Simulation summary

* an isolated pair of neutral Sn and Ba atoms, lowest electronic state found, relative to the separate atoms: scalar-relativistic PBE0 (remark: not checked against measurements) V(r = 1.4 Å) 67.98 eV, V(r = 1.5 Å) 47.59 eV, V(r = 1.6 Å) 33.15 eV, V(r = 1.8 Å) 15.63 eV, V(r = 2 Å) 6.877 eV, V(r = 2.2 Å) 2.586 eV
* two-atom system of uncharged Kr and Ta in free space, lowest electronic state found, relative to the separated-atom limit: scalar-relativistic Hartree-Fock (remark: not checked against measurements; lacks spin-orbit coupling, which matters here) V(r = 3 Å) 0.442 eV, V(r = 3.25 Å) 0.312 eV, V(r = 3.5 Å) 0.199 eV